otherwise bare anatase TiO2(101) slab carrying 7.8 adsorbed HCl per nm², reaction HCl(g) → HCl(surface, split or whole), 1.16 nm^2 surface supercell
functional: r2SCAN+rVV10
remark: not checked against measurements
average ΔE of reaction over the coverage range from zero to the present coverage: -0.96 eV
mean energy change of the reaction on going from 5.2 nm⁻² to this coverage: -0.32 eV

β-Si3N4(0001) with 6.0 OH and 6.0 NH per nm², in which F has replaced 2.0 OH per nm², reaction OH(surface) + HF(g) → F(surface) + H2O(g), 1.50 nm^2 surface supercell
functional: HSE06//r2SCAN+rVV10
remark: not checked against measurements; the starting surface has a lower form
average ΔE of reaction over the coverage range from zero to the present coverage: -0.42 eV
mean energy change of the reaction on going from 0.7 nm⁻² to this coverage: -0.45 eV

initially bare bixbyite In2O3(111), after replacing 0.6 O per nm² by S, reaction O(surface) + 1/2 S2(g) → S(surface) + 1/2 O2(g), 1.78 nm^2 surface supercell
functional: r2SCAN+rVV10
remark: not checked against measurements
average ΔE of reaction over the coverage range from zero to the present coverage: 0.31 eV

mixed H/Cl-terminated Si(110), made from the one-H-per-top-Si-atom surface by replacing 2.4 H per nm² with Cl, reaction H(surface) + 1/2 Cl2(g) → Cl(surface) + 1/2 H2(g), 1.25 nm^2 surface supercell
functional: HSE06//r2SCAN+rVV10
remark: r2SCAN+rVV10 missed its lab check on metals
average ΔE of reaction over the coverage range from zero to the present coverage: -1.59 eV

AlN(10-10), with one NH2 on each top Al and one H on each top N, after adsorbing 6.5 HCl per nm², reaction HCl(g) → HCl(surface, split or whole), 0.93 nm² cell
functional: HSE06//r2SCAN+rVV10
remark: not checked against measurements
average ΔE of reaction over the coverage range from zero to the present coverage: -1.24 eV
mean energy change of the reaction on going from 4.3 nm⁻² to this coverage: -1.21 eV

Ag(111) slab, initially bare, with I surface coverage of 10.4 atoms per square nanometre, reaction HI(g) → I(surface) + 1/2 H2(g), 0.86 nm^2 surface supercell
functional: r2SCAN+rVV10
remark: this method missed its lab check; a rebuilt layer, which a real surface needn't reach
average ΔE of reaction over the coverage range from zero to the present coverage: -1.16 eV

Mo(100) slab, initially bare, with S surface coverage of 10.1 atoms per square nanometre, reaction S(g) → S(surface), 0.79 nm^2 surface supercell
functional: r2SCAN+rVV10
remark: this method missed its lab check; r2SCAN+rVV10's magnetism here may be an artefact
average ΔE of reaction over the coverage range from zero to the present coverage: -6.17 eV

rearranged form of amorphous InGaZnO4 with OH, after replacing 0.9 OH per nm² by F, reaction OH(surface) + HF(g) → F(surface) + H2O(g), 1.16 nm² cell
functional: r2SCAN+rVV10
remark: not checked against measurements; one patch of a glass that a learned potential made
average ΔE of reaction over the coverage range from zero to the present coverage: -0.38 eV

Rh(111) slab, initially bare, with H surface coverage of 1.3 atoms per square nanometre, reaction H(g) → H(surface), 0.75 nm^2 surface supercell
functional: RPBE//r2SCAN+rVV10
remark: r2SCAN+rVV10 missed its lab check; its electronic state is in doubt; r2SCAN+rVV10's magnetism here may be an artefact
average ΔE of reaction over the coverage range from zero to the present coverage: -2.65 eV

N adsorbed on clean Ge(100)-p(2×2) with tilted dimers, 12.5 atoms/nm², reaction N(g) → N(surface), 1.28 nm^2 surface supercell
functional: r2SCAN+rVV10
remark: this method missed its lab check on metals; a rebuilt layer, which a real surface needn't reach
average ΔE of reaction over the coverage range from zero to the present coverage: -4.77 eV

hydroxylated wurtzite ZnO(0001) with 5.6 bridging OH per nm², in which 1.8 OH per nm² have been swapped for Br, reaction OH(surface) + HBr(g) → Br(surface) + H2O(g), 1.08 nm^2 surface supercell
functional: HSE06//r2SCAN+rVV10
remark: not checked against measurements; a rebuilt layer, which a real surface needn't reach; the polar slab has an unscreened field
average ΔE of reaction over the coverage range from zero to the present coverage: -1.40 eV
mean energy change of the reaction on going from 0.9 nm⁻² to this coverage: -1.34 eV

Al(110) slab, initially bare, with S surface coverage of 13.3 atoms per square nanometre, reaction 1/2 S2(g) → S(surface), 0.90 nm^2 surface supercell
functional: rev-vdW-DF2//r2SCAN+rVV10
remark: r2SCAN+rVV10 missed its lab check; a rebuilt layer, which a real surface needn't reach
average ΔE of reaction over the coverage range from zero to the present coverage: -2.60 eV
mean energy change of the reaction on going from 8.9 nm⁻² to this coverage: -2.63 eV

ML-MoS2 with a substitutional O density of 0.7 nm⁻² on S sites, reaction S(surface) + 1/2 O2(g) → O(surface) + 1/2 S2(g), 1.40 nm^2 surface supercell
functional: rev-vdW-DF2//r2SCAN+rVV10
remark: not checked against measurements
average ΔE of reaction over the coverage range from zero to the present coverage: -0.55 eV

Cu(110) slab, initially bare, with F surface coverage of 16.7 atoms per square nanometre, reaction HF(g) → F(surface) + 1/2 H2(g), 0.72 nm^2 surface supercell
functional: rev-vdW-DF2//r2SCAN+rVV10
remark: r2SCAN+rVV10 missed its lab check; a rebuilt layer, which a real surface needn't reach
average ΔE of reaction over the coverage range from zero to the present coverage: 0.07 eV

H/NiAl(110) with 13.0 H atoms nm⁻² adsorbed on the originally clean surface, reaction 1/2 H2(g) → H(surface), 0.92 nm^2 surface supercell
functional: rev-vdW-DF2//r2SCAN+rVV10
remark: r2SCAN+rVV10 missed its lab check
average ΔE of reaction over the coverage range from zero to the present coverage: -0.16 eV
mean energy change of the reaction on going from 8.7 nm⁻² to this coverage: -0.02 eV

rearranged form of bare monoclinic HfO2(001), after replacing 8.5 O per nm² by 2 F each, reaction O(surface) + 2 HF(g) → 2 F(surface) + H2O(g), 1.05 nm² cell
functional: r2SCAN+rVV10
remark: not checked against measurements; a rebuilt layer, which a real surface needn't reach
average ΔE of reaction over the coverage range from zero to the present coverage: -2.17 eV
mean energy change of the reaction on going from 5.7 nm⁻² to this coverage: -1.52 eV